Calculated properties

According to transition-state theory on ωB97M-V//r2SCAN+rVV10, bis(ethylcyclopentadienyl)ruthenium adsorbed on a full inhibitor layer of tris(dimethylamino)(methyl)silane (bound by SiMe(NMe2)3 + H* → SiC5H15N2* + C2H7N; 1.4 per nm²) on amorphous SiO2 with 4.1 OH per 100 Å² of surface (1.45 nm² of surface per supercell) (remark: not checked against measurements; one patch of a glass that a learned potential made; the slab has a lower form; with estimated vibrations) has an Arrhenius activation energy of molecular desorption at 250 °C of 0.90 eV, a log10(k_des/s⁻¹) for molecular desorption at 150 °C of 7.5, a log10(k_des/s⁻¹) for molecular desorption at 250 °C of 9.5 and a log10(k_des/s⁻¹) for molecular desorption at 350 °C of 10.9.
At the transition-state theory on ωB97M-V//r2SCAN+rVV10 level, dichlorobis(cyclopentadienyl)hafnium adsorbed on a full inhibitor layer of acetic acid (bound by AcOH + NH2* → C2H3O2* + NH3; 4.3 per nm²) on amorphous Si3N4 with 4.3 NH2 and 4.3 NH per nm² (1.16 nm² cell) (remark: not checked against measurements; one patch of a glass that a learned potential made; the slab has a lower form; with estimated vibrations) shows an Arrhenius activation energy of molecular desorption at 250 °C of 0.97 eV, a log10(k_des/s⁻¹) for molecular desorption at 150 °C of 6.1, a log10(k_des/s⁻¹) for molecular desorption at 250 °C of 8.3 and a log10(k_des/s⁻¹) for molecular desorption at 350 °C of 9.8.